{"formula": "amorphous InGaZnO4 (cooled at 3 K/ps)", "case": "Ga atom (bonded to 4 O; 3.04 Å from the defect) at interstitial H (charge +1; as a hydroxyl; nearest metals Ga at 2.3 Å, Ga at 2.4 Å, In at 2.6 Å, Ga at 3.0 Å and Ga at 3.0 Å)", "xc": "DFT (r2SCAN)", "remark": "not checked against measurements; a learned potential made the glass; without the cell's charged background, about 0.2 eV higher per unit of positive charge; with the core hole its sign may differ", "initial-state ΔBE(Ga 1s) vs. the Ga mean in the defect-free film [eV]": 0.20, "Ga 1s binding energy shift in the initial-state approximation, relative to the same atom without the defect [eV]": 0.14}